Calculated properties

| formula | space group | system | functional | remark | result |
|---|---|---|---|---|---|
| ordered Hf₀.₅Zr₀.₅O₂ | No. 7 | lanthanum–lanthanum defect pair (La_Zr–La_Zr), polar orthorhombic phase, Hf and Zr in alternate (001) planes, charge -1, spin 1/2, about C1 symmetry, nucleus: O with 2 Hf at 2.08 to 2.13 Å and 2 La at 2.30 to 2.39 Å, 4.59 Å from the atom with the most spin | r2SCAN on HSE06 geometries | this charge is never the stable one; in a test radical the isotropic part was over 25% off the all-electron value | a_iso(¹⁷O) -6.17 MHz; anisotropic ¹⁷O hyperfine coupling constant b (A∥ = a + 2b) -4.51 MHz |
| amorphous InGaZnO₄ with a low mass density of 4.75 g cm⁻³ | - | Zn atom (neighbours O at 1.90, 1.93 and 1.97 Å; H at 1.82 Å; nearest metal Zn at 2.80 Å; 1.82 Å from the defect) at an O vacancy holding two H (charge 0; as two H on metals; the missing O was bonded to 1 In and 3 Zn; nearest metals Zn at 1.8 Å, In at 1.9 Å, Zn at 2.0 Å, Zn at 3.2 Å and Zn at 3.2 Å) | r²SCAN | not checked against measurements; a learned potential made the glass; includes a lasting rearrangement of the glass; with the core hole its sign may differ | initial-state Zn 1s core-level shift (CLS) from the mean Zn binding energy in the defect-free film 0.45 eV; Zn 1s binding energy shift in the initial-state approximation, relative to the same atom without the defect 0.86 eV |